| Crystal | Space group | Case | Theory | Remark | Result |
|---|---|---|---|---|---|
| hcp Al | P63/mmc | +5.4% shear strain between [0001] and [11-20] | LAK | - | density of states within about 0.2 eV of the Fermi level 0.379 states/eV per atom; mean Fermi velocity 14.93 10⁵ m/s |
| TeI4 | I41/amd | +2.25% uniaxial strain along [001] | r²SCAN+D3(BJ) | doubtful | hole mass (harmonic mean over directions) 1.325 m_e |
| C4H16Cl6N2Pt | Immm | at 8 GPa | r²SCAN+rVV10 | - | theoretical smallest direct gap 2.161 eV |
| NaLiCa2Br6 | R3, No. 146 | - | GGA-PBEsol | - | hole mass (harmonic mean over directions) 0.988 m_e |
| MnPt7Si2 | I4/mmm, No. 139 | uniaxial strain ∥ [001]: -2% | r²SCAN | - | density of states within about 0.2 eV of the Fermi level 0.396 states/eV per atom; spin polarisation near the Fermi level -4.61 %; largest spin moment on one atom 4.087 μB |
| W4CoAl3 | Cm, No. 8 | - | r²SCAN | - | mean distance from the W site to its first shell of neighbours 2.823 Å |
| Sc2Sb2Se3Te3 | Pm, No. 6 | - | SG4 | doubtful: the cells may differ in a second way, such as a distortion that only some of them made, so their differences needn't come from the stated change | volume 27.0 Å³/atom |
| BaEr2MnO5 | Immm | - | r²SCAN | - | density of states within about 0.2 eV of the Fermi level 0.631 states/eV per atom; spin polarisation near the Fermi level -81.08 %; largest spin moment on one atom 3.615 μB |